With DFT (LDA), we obtain for VCr2AlB4 in Pmmm (remark: doubtful: it includes the strain energy of another functional's geometry) a ΔEf of -0.66 eV per atom.

With SevenNet-0 (machine-learned potential), we obtain for CsCl-type plutonium monoselenide a ΔEf of -1.62 eV per atom.

Calculations on TiW3S7Te in P3m1 with DFT (LDA) (remark: doubtful: it includes the strain energy of another functional's geometry) yield a ΔEf of -0.98 eV per atom.

Calculations on La4GeAsTe2 in P2/m with DFT (LDA) (remark: doubtful: it includes the strain energy of another functional's geometry) yield a ΔEf of -1.46 eV per atom.

Calculations on MnGe2 in I4/mcm with DFT-HSE06 (remark: doubtful: it includes the strain energy of another functional's geometry) yield a ΔEf of 0.30 eV per atom.

With optB88-vdW, we obtain for Y4IrO3 in Cmmm (remark: doubtful: it includes the strain energy of another functional's geometry) a ΔEf of -2.42 eV per atom.

Calculations on Pb2ZnS2Se in C2 with DFT-r2SCAN yield a ΔEf of -0.65 eV per atom.

Calculations on Sn2HfSiO6 in R3 with rev-vdW-DF2 yield a ΔEf of -2.47 eV per atom.

With MS1, we obtain for TaNbRuCo3 in R3m (remark: doubtful: it includes the strain energy of another functional's geometry) a ΔEf of -0.22 eV per atom.

With DFT-r2SCAN, we obtain for Co6Ru in C2/m (remark: doubtful: it includes the strain energy of another functional's geometry) a ΔEf of 0.08 eV per atom.

Calculations on Cd3Nb in Pm-3m with MS0 yield a ΔEf of 0.09 eV per atom.

Calculations on Cr2VHf2N5 in R3m with SevenNet-l3i5 (machine-learned potential) yield a ΔEf of -1.06 eV per atom.

With DFT (LDA), we obtain for Co10TiTa in Pmmm (remark: doubtful: it includes the strain energy of another functional's geometry) a ΔEf of -0.13 eV per atom.

With RPA@r²SCAN, we obtain for HfPdCuIn in F-43m a ΔEf of -0.48 eV per atom.

Calculations on ordered Cd0.2Zn0.8O in I4/mmm with SCAN+rVV10 (remark: doubtful: it includes the strain energy of another functional's geometry) yield a ΔEf of -1.46 eV per atom.

With DFT-PBEsol, we obtain for Al2Co4WTa in P4/mmm a ΔEf of -0.34 eV per atom.

With DFT-HSE06, we obtain for YCo2As2 in I4/mmm a ΔEf of -0.74 eV per atom.

With DFT-r2SCAN, we obtain for GaBSi4As2 in I-4 a ΔEf of 0.00 eV per atom.

With PET-OMat-S (machine-learned potential), we obtain for In5Au3Ni3Pd in P3m1 a ΔEf of -0.11 eV per atom.

Calculations on HfReSe3Te in P3m1 with DFT-HSE06 (remark: doubtful: it includes the strain energy of another functional's geometry) yield a ΔEf of -0.70 eV per atom.

Calculations on AgYBa2O4 in P4/mmm with SevenNet-0 (machine-learned potential) yield a ΔEf of -2.42 eV per atom.

With r²SCAN+rVV10, we obtain for BAl3N3Sb in P3m1 a ΔEf of -0.78 eV per atom.

With vdW-DF2, we obtain for La2NiGaO6 in C2/m (spins ferromagnetic) (remark: doubtful: it includes the strain energy of another functional's geometry) a ΔEf of -2.61 eV per atom.

Calculations on RhTeBr in P3m1 with BEEF-vdW yield a ΔEf of -0.51 eV per atom.

Calculations on SnNbPb2O6 in P4/mmm with DFT-r2SCAN yield a ΔEf of -1.88 eV per atom.

With r²SCAN+D3(BJ), we obtain for GeGaSbSe in P3m1 a ΔEf of -0.26 eV per atom.

Calculations on BaAlInPo4 in P4222 with SCAN (remark: doubtful: it includes the strain energy of another functional's geometry) yield a ΔEf of -0.64 eV per atom.

Calculations on Pd2NiGa in P4/mmm with DFT-PBEsol yield a ΔEf of -0.40 eV per atom.

With PET-OMat-S (machine-learned potential), we obtain for BiSbTe in P4/nmm a ΔEf of 0.04 eV per atom.

With DFT-PBEsol, we obtain for AlRbS2 in C2/c a ΔEf of -1.31 eV per atom.

Calculations on Al6AgCo5 in Cmmm with DFT (LDA) (remark: doubtful: it includes the strain energy of another functional's geometry) yield a ΔEf of -0.50 eV per atom.

Calculations on Sc2PBi in P63/mmc with DFT-r2SCAN yield a ΔEf of -1.26 eV per atom.